Computed values

[DFT-PBEsol] La2Rh2Zn [C2/c]: energy of formation = -0.64 eV/atom
[DFT-PBEsol] Mg5Rh4Pt [P4/mmm], (110) surface plane, 8.7 Å thick film: density of states within about 0.2 eV of the Fermi level = 0.821 states/eV per atom
[DFT-HSE06] Zr2Sn [P63/mmc], Hf-for-Zr substitution (Hf_{Zr}) (11-fold site), 1 in every 24 substituted: density of states within about 0.4 eV of the Fermi level = 0.387 states/eV per atom
[DFT-HSE06] Fr2SnI4 [I4/mmm], (100) surface plane, 12.3 Å thick film: electron affinity = 3.16 eV
[PET-MAD-S 1.6 (machine-learned potential)] Sn4BiTe5 [I4/m], (110) surface, 7.0 Å film: surface energy = 0.27 J/m2
[DFT-PBEsol] LaRu2Ga2B [P4/mmm], neutral Ga vacancy (V_{Ga}), 24 atoms per supercell, pure elements as reference: defect formation energy = 2.84 eV
[DFT-PBEsol] Mg2PN3 [Cmc21], Sb substituting for Mg, 12.5% Sb: net spin moment of the cell = 1 μB, largest spin moment on one atom = 0.174 μB
[AM05] AgZrPO5 [C2/c], Ge-for-P substitution (Ge_{P}), 1 in every 4 substituted (remark: doubtful: it includes the strain energy of another functional's geometry): substitution energy = 3.88 eV